Compound; Space group; Functional; Remark; E_form [eV per atom]
WSi7C8; P3m1; TPSS; doubtful: it includes the strain energy of another functional's geometry; -0.2
monoclinic SrZrTi2O7; C2; HSE06; -; -3.4
cubic EuPt4Ag; F-43m; PET-OMat-S (machine-learned potential); not the ground state; -0.6
monoclinic Pb2BiNbO6; C2/m; MACE-MPA-0 (machine-learned potential); -; -1.8
rhombohedral MgGa2GeO6; R3; HSE06; doubtful: it includes the strain energy of another functional's geometry; -2.1
orthorhombic RuSi3O8; Immm; SevenNet-l3i5 (machine-learned potential); -; -2.1
GeHf4C4Sn; I-4; revTPSS; doubtful: it includes the strain energy of another functional's geometry; 0.0
trigonal PbCd2SeTe2; P3m1; HSE06; -; -0.5